Simulation summary

Zr$_2$MnZn (space group #123), at 2.5 GPa
functional: PET-OMat-S (machine-learned potential)
average volume per atom: 17 Å3/atom